We ran PBE-1/2 on F 2p on cubic rubidium hexafluorosilicate (space group Fm3̄m) (shells: F 2p) and found that its excess of the least direct gap over the band gap in PBE-1/2 on F 2p is 0.00 eV.